{"compound": "Sc2C", "space_group": "P-3m1", "system": "dilute Re impurity", "method": "r2SCAN", "E_sol(Re_Sc) [eV]": 0.97, "enthalpy of solution of Re substituting for Sc at the solubility limit [eV]": 1.42, "ΔV per Re-for-Sc substitution [Å3]": -11.9, "binding energy between a vacancy and substitutional rhenium on the scandium site [eV]": -0.44}